DFT results

DFT (LDA) gives a neutral Te-on-Pb antisite (site 2 of 4) in Pb4Cd3S5Te2 (P1) (28-atom cell, from the pure elements) (remark: doubtful: it includes the strain energy of another functional's geometry) an E_f of 1.4 eV.

DD-r2SCANH predicts that a neutral O vacancy (site 4 of 4) in NaMoO2 (P-1) (32-atom cell) has a computed largest E_g near the Fermi energy of 1.061 eV and a computed highest occupied to lowest unoccupied eigenvalue gap of 1.061 eV.

M05-2X gives a tin dopant on a germanium site (site 1 of 2) in Ge1 Sb1 Sc1 Te4 (Cm) (doped with 25% tin) (remark: doubtful: the cells may differ in a second way, such as a distortion that only some of them made, so their differences needn't come from the stated change) a computed largest E_g near the Fermi energy of 2.785 eV and a computed highest occupied to lowest unoccupied eigenvalue gap of 2.785 eV.

DFT-HSE06 gives the Al5 Ni3 Pt1 Ru1(110) surface (P4mm) (8.4 Å slab) a vacuum work function of 4.9 eV.

DFT-r2SCAN predicts that La2 O6 Pb1 Sn1 (R3) has an electron band mass of 1.47 m_e.

PET-OMat-S (machine-learned potential) gives a neutral silver vacancy defect in Ag2 Pt3 (R-3m) (35-atom cell, Pt-rich growth conditions) an E_f of 0.7 eV.

DFT-r2SCAN gives Zn substituting for Pd (site 1 of 2) in Pd3Au12In (P4/mmm) (1 in 6) a lattice parameter along the a axis of 4.111 Å, a c lattice constant of 16.26 Å, an average nearest-neighbor distance at the 12-coordinate dopant site of 2.862 Å and a change in average atomic volume of -0.099 %.

HSEsol gives the Br3 Rb1 V1(10-10) surface (P6_3/mmc) (19.0 Å slab) a largest on-site spin moment of 2.673 Bohr magnetons.

PET-OMAD-S (machine-learned potential) gives TiNb2Ru3 (P-3m1) (remark: without LO-TO splitting) a highest-frequency Γ mode without LO–TO splitting of 231 cm⁻¹.

DFT-r2SCAN gives the Pd8 Rh1(110) surface (I4/mmm) (11.6 Å slab) an E_surf of 1.7 J/m^2.

r2SCAN+SOC predicts that the Cu1 Ta1(101) surface (P4/nmm) (10.4 Å slab) has a vacuum work function of 4.6 eV.

MACE-MPA-0 (machine-learned potential) predicts that a tantalum dopant on a cadmium site in As2 Cd1 (I4_122) (substitution level 1/8) has a substitution energy E_sub of 1.9 eV.

r2SCAN+D3(BJ)-ATM gives the O6 Rh2 Sr1(11-20) surface (P-31m) (10.4 Å slab) (remark: doubtful: it includes the strain energy of another functional's geometry) an E_surf of 1.1 J/m^2.

DFT-PBEsol gives the Fe3 Ni1 Pt2(100) surface (C2/m) (6.4 Å slab) a N(E) within ~0.2 eV of E_F of 0.846 states/eV per atom, an electron spin polarization in an energy window around E_F of -56.66 % and a largest on-site spin moment of 2.890 Bohr magnetons.

DFT-PBEsol predicts that the Ce1 Ni2 Si2(100) surface (I4/mmm) (8.0 Å slab) has an E_surf of 1.9 J/m^2.

DFT-PBEsol gives the Bi1 Ti2(100) surface (I4/mmm) (10.2 Å slab) a N(E) within ~0.2 eV of E_F of 1.547 states/eV per atom.

GAM predicts that a neutral niobium vacancy defect in As1 C1 Nb1 Ti1 (P6_3mc) (32-site supercell, all Δμ = 0 relative to the elemental phases) (remark: doubtful: it includes the strain energy of another functional's geometry) has an E_f of 4.2 eV.

DFT-PBEsol predicts that a neutral zinc vacancy defect in Al2 Ca1 Mg1 Zn2 (P-3m1) (supercell size: 36 atoms) has a N(E) within ~0.4 eV of E_F of 0.408 states/eV per atom.

N12-SX predicts that a neutral vanadium-on-hafnium antisite (site 2 of 2) in Hf2 O8 Ti1 V1 (Pmmm) (supercell size: 36 atoms) (remark: doubtful) has a computed largest E_g near the Fermi energy of 2.025 eV.

DFT-PBEsol gives Nb substituting for Mo (site 2 of 2) in Mo2Ru3Co3 (P-6m2) (1 in 6) a substitution energy E_sub of -0.3 eV.

DFT-HSE06 predicts that the Ga2 P1 Sb1(11-20) surface (P3m1) (6.1 Å slab) has a VBM depth below vacuum of 5.4 eV.

SevenNet-0+D3(BJ) (machine-learned potential) predicts that Mg1 O7 P2 Sr1 (C2) has a polycrystalline transverse sound velocity of 3.582 km/s and a Debye temperature from elastic constants of 516.0 K.

PBEsol+DMFT gives a tungsten dopant on a platinum site (site 2 of 2) in Fe1 Pt3 (P4/mmm) (substitution level 1/24) a largest lasting magnetic moment of any d shell in the paramagnetic regime of 2.827 Bohr magnetons and a largest instantaneous d-shell moment m_inst of 2.983 Bohr magnetons.

DFT-HSE06 gives Ag substituting for Cd (site 2 of 3) in Mg2Cd3ZnSe6 (Cm) (1 in 9) a computed largest E_g near the Fermi energy of 1.966 eV and a computed highest occupied to lowest unoccupied eigenvalue gap of 0.000 eV.

DFT-r2SCAN predicts that a neutral scandium vacancy defect in Mg7 Sc1 (Fm-3m) (64-atom cell, Sc-rich growth conditions) (remark: doubtful) has an E_f of 1.1 eV.

v2-sregTM gives a rhodium dopant on a niobium site in C15 NbCo2 (Fd-3m) (substitution level 1/8) an electron spin polarization in an energy window around E_F of -14.92 % and a largest on-site spin moment of 1.323 Bohr magnetons.

r2SCAN+rVV10 predicts that the (010) surface of TlNi3O6 (C2/m) (8.4 Å film) (remark: doubtful: it includes the strain energy of another functional's geometry) has an E_surf of 1.2 J/m^2.

DFT-r2SCAN predicts that La1 Ni1 O4 Sr1 (Cmcm) has a ΔH_f of -2.7 eV atom⁻¹.

BEEF-vdW gives V8W (I4/mmm) a N(E) within ~0.4 eV of E_F of 1.494 states/eV per atom.

r2SCAN+SOC predicts that Hf1 In2 (Cmmm) has a N(E) within ~0.2 eV of E_F of 0.342 states/eV per atom.

DFT-r2SCAN predicts that Co1 Fe2 Mn1 Ni6 Pd6 (I4mm) has a N(E) within ~0.4 eV of E_F of 0.723 states/eV per atom, an electron spin polarization in an energy window around E_F of -56.52 %, a largest on-site spin moment of 3.859 Bohr magnetons and an enthalpy of mixing ΔH_mix from the P4mm end members MnFePd3Ni3 and CoFePd3Ni3 of -11.13 meV atom⁻¹.

DFT-r2SCAN predicts that Ba1 Ge1 Si1 (P2/c) has a ΔH_f of -0.5 eV atom⁻¹.